Simulation summary

Task: estimate the DFT (PBE) result for CdIMgP [P3m1, trigonal] (under -1% of biaxial strain in the (0001) plane (on the ordered crystal's own axes)).
Answer: cell parameter a 4.302 Å and c lattice constant 8.186 Å

Task: estimate the DFT (PBE) result for the (11-20) surface of LaCu2 [P6/mmm] (10.7 Å film).
Answer: work function 3.4 eV

Q: What does r2SCAN+rVV10 give for the Sr-Cu-Ga compound SrCu$_2$Ga [R$\bar{3}$m, rhombohedral]?
A: The density of states within about 0.4 eV of the Fermi energy is 0.420 states/eV per atom.

Q: What does r2SCAN meta-GGA give for B$_4$BrClLa$_2$O$_8$ [P1, triclinic]?
A: The volume is 14 A^3/atom.